{"formula": "Ba₁₂SrAg₆", "sg": "Im-3", "xc": "r²SCAN", "μ_0M_s [T]": 0.011, "spin polarization at E_F [%]": -9}
{"formula": "Ce₃PdPt₂InSn₂", "sg": "Amm2", "xc": "r²SCAN", "number of 5s electrons per tin atom in filled states": 1.3, "E_F-referenced center of mass of the occupied Sn 5s partial DOS [eV]": -7.61, "number of 5p electrons per tin atom in filled states": 2.7, "E_F-referenced center of mass of the occupied Sn 5p partial DOS [eV]": -2.73}